Calculated properties

β-trisilicon tetranitride, point defect Si_i, charge -1, spin 1/2, about Cs symmetry, nucleus: N with 3 Si at 1.74 to 1.76 Å, 3.07 Å from the atom with the most spin, mean of 2 alike by DD-PBE0 on HSE06 geometries -> isotropic hyperfine parameter A_iso of ¹⁴N 3.60 MHz, dipolar hyperfine coupling T of ¹⁴N (A∥ = A_iso + 2T) 0.89 MHz, ¹⁴N NQCC -2.43 MHz, integrated spin magnetization in the atom's Voronoi volume 0.023 electrons
wurtzite gallium(III) nitride (P63mc), nearest-neighbor V_Ga–F_N pair, charge 0, spin 1/2, about C1 symmetry, nucleus: N with 4 Ga at 1.95 to 1.96 Å, 2.98 Å from the atom with the most spin by DD-PBE0 on HSE06 geometries -> isotropic hyperfine parameter A_iso of ¹⁴N 4.32 MHz, dipolar hyperfine coupling T of ¹⁴N (A∥ = A_iso + 2T) 2.25 MHz, ¹⁴N NQCC 0.11 MHz, integrated spin magnetization in the atom's Voronoi volume 0.039 electrons